First-principles data

r2SCAN predicts that Ta2AuAl3 in P6_3/mmc has a net magnetic moment μ of 0.00 μB/atom.

r2SCAN gives CeRh2 in Fd-3m a net magnetic moment μ of 0.25 μB/atom.

r²SCAN+rVV10 gives Zr3TaSe8 in R-3m a net magnetic moment μ of 0.00 μB/atom.

r²SCAN+U gives AgVO2(TeO3) in Pbcm a net magnetic moment μ of 0.00 μB/atom.

r2SCAN predicts that MgIn2C2 in P-3m1 has a net magnetic moment μ of 0.00 μB/atom.

r2SCAN gives Ti6Ga2N in P4/mmm a net magnetic moment μ of 0.00 μB/atom.

r2SCAN predicts that MgCd2Se3 in Imm2 has a net magnetic moment μ of 0.00 μB/atom.

r²SCAN+U gives LiMnFeO4 in Imma a net magnetic moment μ of 0.29 μB/atom.

r²SCAN+rVV10 gives MnO in I-4m2 a net magnetic moment μ of 0.00 μB/atom.

r2SCAN gives SrAu2In2 in Pnma a net magnetic moment μ of 0.00 μB/atom.

HSE06 predicts that ZrP2O7 in Pnnm has a net magnetic moment μ of 0.00 μB/atom.

r²SCAN+U predicts that PtCrO4 in Cmmm has a net magnetic moment μ of 0.33 μB/atom.

r2SCAN gives Ti2GaN in P63/mmc a net magnetic moment μ of 0.00 μB/atom.

r2SCAN gives Y3Rh2Cu in P-3m1 a net magnetic moment μ of 0.00 μB/atom.

r²SCAN+U gives InMoF6 in R-3 (remark: the magnetic order is undecided) a net magnetic moment μ of 0.38 μB/atom.

r2SCAN predicts that MnIrSi in Pnma has a net magnetic moment μ of 0.00 μB/atom.